First-principles data

| Crystal | Space group | System | Theory | Remark | Result |
|---|---|---|---|---|---|
| RaAgPoF | P4/nmm | (1 0 1) slab, film thickness 8.4 Å | SCAN+rVV10 | - | E$_{vac}$ − E$_{CBM}$ 2.14 eV |
| Ag$_{2}$Te$_{3}$ | Immm | (0 0 1) slab, film thickness 14.9 Å | HISS | - | average DOS within approximately ±0.2 eV of the Fermi level 0.282 states/eV per atom |
| TaMo$_{2}$Si$_{6}$ | C2/m | (0 0 1) slab, film thickness 9.0 Å | DFT-LDA | - | average DOS within approximately ±0.2 eV of the Fermi level 0.541 states/eV per atom |
| Hf4TaNb3N8 | Pm | - | HSE06 hybrid DFT | - | average DOS within approximately ±0.4 eV of the Fermi level 0.182 states/eV per atom |
| Sr$_{2}$ZrO$_{4}$ | Pbam | (0 1 0) slab, film thickness 5.1 Å | mTASK | - | E$_{vac}$ − E$_{VBM}$ 3.66 eV |
| CuAgC8N6 | Cm | - | HSE06+D3 | - | mean interatomic distance between silver and its 3 nearest neighbouring atoms 2.202 angstrom; mean interatomic distance between copper and its 3 nearest neighbouring atoms 1.914 angstrom |
| Ta$_{2}$Mn$_{3}$Si | P6$_{3}$/mmc | - | PET-OMat-S (machine-learned potential) | - | incompressibility 201 GPa |
| K$_{2}$HfH$_{2}$F$_{4}$ | Amm2 | - | r2SCAN meta-GGA | - | calculated density 4.793 g/cm3; average nearest-neighbor distance 2.190 angstrom; unit-cell edge length a 3.296 angstrom; unit-cell parameter b 11.08 angstrom; lattice parameter c 6.351 angstrom; ⟨d$_{NN}$⟩ for H 2.052 angstrom |
| RbKSrCr$_{2}$O$_{8}$ | R3m | - | SOGGA | doubtful: the cell and its end members may not have kept one structure | ΔH$_{mix}$ relative to K$_{2}$SrCr$_{2}$O$_{8}$ (R-3m) and Rb$_{2}$SrCr$_{2}$O$_{8}$ (R-3m) 2.352 meV/atom |
| TaCu$_{2}$Al | P4mm | - | SevenNet-l3i5 (machine-learned potential) | - | Voigt–Reuss–Hill shear modulus 36.82 GPa; modulus of elasticity (Hill average) 102.0 GPa; elastic stiffness constant C$_{11}$ 174.4 GPa; elastic stiffness constant C$_{12}$ 140.9 GPa; elastic stiffness constant C$_{13}$ 137.8 GPa; elastic stiffness constant C$_{33}$ 154.9 GPa |
| Rb2MnHgCl6 | R-3 | (11-20) surface, 10.9 Å film | HSE12s | not the ground state | theoretical band gap E$_{g}$ 3.70 eV |
| CrRh$_{5}$ | P-62m | (10-10) slab, film thickness 12.0 Å | GGA-PBEsol | - | E$_{vac}$ − E$_{F}$ 4.62 eV |